diamond(111), with one H on each top C atom, after adsorbing 9.1 O per nm², removal of one surface atom as CO2(g), cell area 0.88 nm²; rev-vdW-DF2//r2SCAN+rVV10 (remark: not checked against measurements; an upper bound); minimum removal energy over the sites sampled, any ligands coming from the surface: 4.15 eV
GaN(10$\bar{1}$0) + 12.2 H/nm² (adsorbed on the bare surface), removal of one surface atom as NH3(g), cell area 0.99 nm²; RPBE//r2SCAN+rVV10 (remark: not checked against measurements; an upper bound); minimum removal energy over the sites sampled, any ligands coming from the surface: 2.47 eV
initially adsorbate-free monoclinic HfO$_2$($\bar{1}$11) after uptake of 5.3 HCl per nm², removal of one surface atom as H2O(g), cell area 1.31 nm²; HSE06//r2SCAN+rVV10 (remark: not checked against measurements; a rebuilt layer, which a real surface needn't reach; an upper bound); minimum removal energy over the sites sampled, any ligands coming from the surface: 1.22 eV
reconstructed hydroxylated tetragonal SrTiO$_3$(001), SrO-terminated, with OH bridging two Sr and lattice OH, after replacing 1.7 OH per nm² by F, removal of one surface atom as SrF2(g), cell area 1.21 nm²; rev-vdW-DF2//r2SCAN+rVV10 (remark: not checked against measurements; an upper bound); minimum removal energy over the sites sampled, any ligands coming from the surface: 4.35 eV
initially bare Si(111), with adatoms and rest atoms (2×2), after adsorbing 7.8 HBr per nm², removal of one surface atom as SiBr3(g), 1.53 nm² cell; HSE06//r2SCAN+rVV10 (remark: not checked against measurements; a rebuilt layer, which a real surface needn't reach; an upper bound); minimum removal energy over the sites sampled, any ligands coming from the surface: 1.80 eV
β-phase Si$_3$N$_4$(0001) with 6.0 OH and 6.0 NH per nm² and 2.7 HF per nm² adsorbed on it, removal of one surface atom as NH3(g), cell area 1.50 nm²; r2SCAN+rVV10 (remark: not checked against measurements; a rebuilt layer, which a real surface needn't reach; an upper bound; the starting surface has a lower form); minimum removal energy over the sites sampled, any ligands coming from the surface: 0.61 eV
N/Rh(111) with 12.1 N atoms nm⁻² adsorbed on the originally clean surface, removal of one surface atom as Rh(g), cell area 0.75 nm²; RPBE//r2SCAN+rVV10 (remark: not checked against measurements; a rebuilt layer, which a real surface needn't reach; an upper bound; r2SCAN+rVV10's magnetism here may be an artefact); minimum removal energy over the sites sampled, any ligands coming from the surface: 5.73 eV
Cl/Ta(110) with 9.8 Cl atoms nm⁻² adsorbed on the originally clean surface, removal of one surface atom as TaCl3(g), cell area 0.92 nm²; r2SCAN+rVV10 (remark: not checked against measurements; an upper bound); minimum removal energy over the sites sampled, any ligands coming from the surface: 7.38 eV
initially bare NiSi(010), in the setting Pnma, whose b is the shortest axis, after adsorbing 10.6 S per nm², removal of one surface atom as Ni(g), 1.13 nm² cell; rev-vdW-DF2//r2SCAN+rVV10 (remark: not checked against measurements; a rebuilt layer, which a real surface needn't reach; an upper bound; the starting surface has a lower form); minimum removal energy over the sites sampled, any ligands coming from the surface: 5.72 eV
initially bare Ag(100), after adsorbing 9.0 O per nm², removal of one surface atom as AgO(g), 1.33 nm² cell; RPBE//r2SCAN+rVV10 (remark: not checked against measurements; a rebuilt layer, which a real surface needn't reach; an upper bound); minimum removal energy over the sites sampled, any ligands coming from the surface: 3.20 eV
initially bare cubic TaN(100), after replacing 5.2 N per nm² by 3 F each, removal of one surface atom as NF3(g), cell area 0.77 nm²; RPBE//r2SCAN+rVV10 (remark: not checked against measurements; a rebuilt layer, which a real surface needn't reach; an upper bound; its electronic state is in doubt; r2SCAN+rVV10's magnetism here may be an artefact; the slab may be too thin; the starting surface has a lower form); minimum removal energy over the sites sampled, any ligands coming from the surface: 14.65 eV
(11$\bar{2}$0) face of 4H-SiC, initially bare, after uptake of 1.9 Br per square nanometre, removal of one surface atom as SiBr(g), cell area 1.07 nm²; r2SCAN+rVV10 (remark: not checked against measurements; an upper bound); minimum removal energy over the sites sampled, any ligands coming from the surface: 8.99 eV
initially bare rutile SnO2(110), after replacing 7.0 O per nm² by 2 F each, removal of one surface atom as SnF4(g), 1.29 nm² cell; HSE06//r2SCAN+rVV10 (remark: not checked against measurements; a rebuilt layer, which a real surface needn't reach; an upper bound; sensitive to the slab's thickness); minimum removal energy over the sites sampled, any ligands coming from the surface: 1.56 eV
initially bare amorphous InGaZnO4, after adsorbing 6.0 HBr per nm², removal of one surface atom as InBr3(g), 1.16 nm² cell; RPBE//r2SCAN+rVV10 (remark: not checked against measurements; a rebuilt layer, which a real surface needn't reach; an upper bound; one patch of a glass that a learned potential made); minimum removal energy over the sites sampled, any ligands coming from the surface: 1.91 eV
germanium (111) surface, fully hydrogen-terminated with one H per top Ge atom, after adsorbing 4.8 H per nm², removal of one surface atom as GeH4(g), cell area 1.25 nm²; RPBE//r2SCAN+rVV10 (remark: not checked against measurements; a rebuilt layer, which a real surface needn't reach; an upper bound); minimum removal energy over the sites sampled, any ligands coming from the surface: 0.72 eV
Si$_{0.5}$Ge$_{0.5}$(100)-(2×1):H surface (one H on each dimer atom) with 19.6 O per nm² then adsorbed, removal of one surface atom as Si(g), cell area 1.23 nm²; r2SCAN+rVV10 (remark: not checked against measurements; a rebuilt layer, which a real surface needn't reach; an upper bound; one random arrangement of the alloy); minimum removal energy over the sites sampled, any ligands coming from the surface: 8.29 eV
F/Pd(111) with 22.9 F atoms nm⁻² adsorbed on the originally clean surface, removal of one surface atom as PdF2(g), cell area 0.79 nm²; rev-vdW-DF2//r2SCAN+rVV10 (remark: not checked against measurements; a rebuilt layer, which a real surface needn't reach; an upper bound; its electronic state is in doubt; r2SCAN+rVV10's magnetism here may be an artefact); minimum removal energy over the sites sampled, any ligands coming from the surface: 2.50 eV
fluorinated rutile GeO2(110), with 5.6 terminal F and 5.6 bridging F per nm², after adsorbing 1.9 HF per nm², removal of one surface atom as H2O(g), 1.07 nm² cell; HSE06//r2SCAN+rVV10 (remark: not checked against measurements; an upper bound; sensitive to the slab's thickness); minimum removal energy over the sites sampled, any ligands coming from the surface: 2.07 eV
clean NbN(100) surface, removal of one surface atom as Nb(g), cell area 0.78 nm²; rev-vdW-DF2//r2SCAN+rVV10 (remark: not checked against measurements; an upper bound); minimum removal energy over the sites sampled, any ligands coming from the surface: 9.38 eV
7.5 HBr nm⁻² on initially bare hexagonal La$_2$O$_3$(0001), removal of one surface atom as H2O(g), cell area 1.20 nm²; HSE06//r2SCAN+rVV10 (remark: not checked against measurements; a rebuilt layer, which a real surface needn't reach; an upper bound); minimum removal energy over the sites sampled, any ligands coming from the surface: 1.69 eV
reconstructed C54 TiSi$_2$(001) slab with 3.8 S per nm² adsorbed, removal of one surface atom as Ti(g), cell area 1.57 nm²; RPBE//r2SCAN+rVV10 (remark: not checked against measurements; a rebuilt layer, which a real surface needn't reach; an upper bound); minimum removal energy over the sites sampled, any ligands coming from the surface: 6.06 eV
GaAs(110) + 4.4 Br/nm² (adsorbed on the bare surface), removal of one surface atom as GaBr3(g), cell area 1.35 nm²; r2SCAN+rVV10 (remark: not checked against measurements; a rebuilt layer, which a real surface needn't reach; an upper bound); minimum removal energy over the sites sampled, any ligands coming from the surface: 3.38 eV
w-ZnO(10$\bar{1}$0) (wurtzite) following HCl adsorption on the clean surface to θ = 3.0 nm⁻², removal of one surface atom as H2O(g), cell area 1.34 nm²; r2SCAN+rVV10 (remark: not checked against measurements; an upper bound); minimum removal energy over the sites sampled, any ligands coming from the surface: 3.35 eV
initially bare InP(110), after adsorbing 8.2 Br per nm², removal of one surface atom as InBr(g), 1.47 nm² cell; HSE06//r2SCAN+rVV10 (remark: not checked against measurements; a rebuilt layer, which a real surface needn't reach; an upper bound); minimum removal energy over the sites sampled, any ligands coming from the surface: 2.43 eV